Si-I, H interstitial defect (H_{i}), charge 0, spin 1/2, about D3d symmetry, nucleus: Si with 4 Si at 2.36 Å, 6.68 Å from the atom with the most spin, mean of 6 alike by HSE06 (remark: this charge is never the stable one; probably depends on the cell's size; rough, as it's sensitive to the k-mesh; the isotropic part lacks core polarization) → ²⁹Si isotropic hf coupling (A_xx + A_yy + A_zz)/3 -6.94 MHz, ²⁹Si anisotropic hyperfine parameter b (with A∥ = a + 2b) -0.02 MHz